Simulation summary

compound, symmetry, functional, remark, formation enthalpy [eV per atom]
TaVSi2As2, P4mm, r²SCAN+SOC, -, -0.50
Ti4C2GeSn, P-6m2, WC, doubtful: it includes the strain energy of another functional's geometry, -0.87
ZrTi2CuGa2, I4/mmm, DFT (PBEsol), -, -0.39
MgZn2S3, P3m1, HSE06 hybrid DFT, -, -1.17
KScS2, R-3m, r2SCAN meta-GGA, -, -2.04
BaSr2MgAg2, I4mm, SG4, -, -0.12
La6N4SeS, C2/m, r²SCAN+SOC, doubtful: it includes the strain energy of another functional's geometry, -1.82
SnSi3S8, P-4, DFT (PBEsol), -, -0.58
molybdenum diphosphide, C2/m, MACE-MPA-0 (machine-learned potential), -, -0.47
Mg7HgO8, Pmmm, r2SCAN meta-GGA, -, -2.60
CdHg3Te4, P-4m2, r2SCAN meta-GGA, -, -0.29
Ga3Al2P3As2, Imm2, MACE-MPA-0 (machine-learned potential), -, -0.47
Ba2LaO3F, P4/nmm, r2SCAN meta-GGA, -, -3.30
Ni2Al, Fd-3m, DFT (PBEsol), -, -0.29
SrSiN2, Cmce, HSE06 hybrid DFT, -, -1.24
TiGeTe, P4/nmm, HSE06 hybrid DFT, -, -0.63
VNbP2, P-3m1, DFT (PBEsol), -, -0.97
Au3SnBiSb, Cmcm, MACE-MPA-0 (machine-learned potential), -, -0.07
NaGaS2, I-42d, PET-MAD-S 1.6 (machine-learned potential), -, -1.16
Au3P2, P-4m2, DFT-LDA, doubtful: it includes the strain energy of another functional's geometry, 0.22
CaLiP, P63/mmc, HSE06 hybrid DFT, -, -1.11
In2TiF6, C2/m, DFT (PBEsol), -, -2.65
LiAuO2, Cmcm, r2SCAN meta-GGA, -, -0.88
ZrTiPt2Cu2In2, P-4m2, DFT (PBEsol), -, -0.54
SnSi5C6, P31m, r2SCAN meta-GGA, -, -0.14
CsRbK2BeAs2, R3m, DFT (PBEsol), -, -0.38
Zr4Ta4Si3Ge, I4mm, r²SCAN+rVV10, doubtful: it includes the strain energy of another functional's geometry, -0.75
Ta2Mo2S7Se, P3m1, rVV10, -, -1.00
SrCa2N2, P-3m1, PET-OMat-S+D3(BJ) (machine-learned potential), -, -0.84
Pb3Sn2Se4Te, R3m, DFT-LDA, -, -0.43
Ni2Ge2STe3, R3m, HSE06 hybrid DFT, -, -0.12
SrCo2Sn2, I4/mmm, DFT-LDA, -, -0.27